* fcc Au, (111) face, thickness t = 9.3 Å: LDA surface formation energy 1.13 J/m^2; vs experimental value: Au (Fm-3m): mean surface energy 1.41 J/m² (at melting point, in vacuum, zero creep)
* FeHfSi (Pnma, orthorhombic), (010) face, thickness t = 7.9 Å: r²SCAN (remark: doubtful) electronic density of states near the Fermi level (within about 0.2 eV) 0.844 states/eV per atom